{"compound": "polar o-Hf0.5Zr0.5O2 with 18.8% of the cations replaced by Er and 4.69% of the O sites left vacant as compensation", "system": "fully relaxed, single Hf13Zr13Er6O61 SQS", "method": "r2SCAN+rVV10", "remark": "the polar phase is strongly distorted; a more distorted form of the stress-free polar phase is lower", "mean net Bader charge of Er [e]": 2.21, "mean net Bader charge of Hf [e]": 2.71, "mean net Bader charge of Zr [e]": 2.68, "mean net Bader charge of O [e]": -1.37}
{"compound": "monoclinic HfO2, space group P21/c, doped with erbium (18.8% of cation sites) and containing 4.69% compensating oxygen vacancies", "system": "fully relaxed, single Hf26Er6O61 SQS", "method": "r2SCAN+rVV10", "mean net Bader charge of Er [e]": 2.21, "mean net Bader charge of Hf [e]": 2.71, "mean net Bader charge of O [e]": -1.37}
{"compound": "polar o-Hf0.5Zr0.5O2 with 6.25% of the cations replaced by Er and 1.56% of the O sites left vacant as compensation", "system": "(111) growth plane, 0% biaxial strain, disorder represented by a single quasi-random Hf15Zr15Er2O63 supercell", "method": "r2SCAN+rVV10", "mean net Bader charge of Er [e]": 2.20, "mean net Bader charge of Hf [e]": 2.73, "mean net Bader charge of Zr [e]": 2.69, "mean net Bader charge of O [e]": -1.36}